First-principles data

Within r2SCAN+rVV10, the reaction N-SiBr3* + NH3 → N-SiBr2(NH2)* + HBr (co-reactant's ligand exchange; following N-H* + SiBr4 → N-SiBr3* + HBr; the grafted Si is bonded to one NH of the surface) on β-Si3N4(0001) with 6.0 NH2 and 6.0 NH per nm² (1.50 nm² cell) is found to have a ZPE contribution to Ea (from the adsorbed state) of -0.09 eV, a zero-point energy correction to the transition-state energy relative to the separated reactants of 0.09 eV, a zero-point energy correction to the adsorption energy before reaction of 0.18 eV and a ZPE contribution to ΔE_rxn (separated products relative to separated reactants) of -0.07 eV.
Within r2SCAN+rVV10, the reaction N-H* + WF6 → N-WF5* + HF (first ligand exchange) on TiN(111), with a full layer of NH in the places of the next N (0.93 nm² cell) is found to have a ZPE(TS) − ZPE(adsorbed state) of 0.00 eV, a zero-point energy correction to the transition-state energy relative to the separated reactants of -0.03 eV, a zero-point energy correction to the adsorption energy before reaction of -0.03 eV and a ZPE(separated products) − ZPE(separated reactants) of -0.11 eV.
Within r2SCAN+rVV10, the reaction C3H8(g) → CH(CH3)2* + H* (dissociative adsorption; CH(CH3)2 goes to the Al atom and H to the N atom) at two bonded surface atoms (bare Al and bare N) on AlN(101̄0) clean surface (1.23 nm² slab cell) is found to have a ZPE(TS) − ZPE(adsorbed state) of -0.13 eV, a zero-point energy correction to the transition-state energy relative to the separated reactants of -0.10 eV, a zero-point energy correction to the adsorption energy before reaction of 0.04 eV and a difference in zero-point energy between the product and the separated reactants (product minus reactants) of 0.01 eV.
Within r2SCAN+rVV10, the reaction O-Zr(NEtMe)2(OH)* + H2O → O-Zr(NEtMe)(OH)2* + HNEtMe (co-reactant's ligand exchange; following O-H* + Zr(NEtMe)4 → O-Zr(NEtMe)3* + HNEtMe and then O-Zr(NEtMe)3* + H2O → O-Zr(NEtMe)2(OH)* + HNEtMe; the grafted Zr is bonded to one O and one OH of the surface) on SiO₂(101) (α-cristobalite, 4.9 single silanols/nm²) (periodic cell with a 1.63 nm² cross section) is found to have a ZPE contribution to Ea (from the adsorbed state) of -0.07 eV, a zero-point energy correction to the transition-state energy relative to the separated reactants of 0.04 eV, a zero-point energy correction to the adsorption energy before reaction of 0.11 eV and a ZPE contribution to ΔE_rxn (separated products relative to separated reactants) of 0.11 eV.